Calculated properties

crystal	symmetry	method	averaged Cu self-IFC [N/m]	averaged Si self-IFC [N/m]
Cu₃Si	Pm3̄m	DFT-r2SCAN	110	110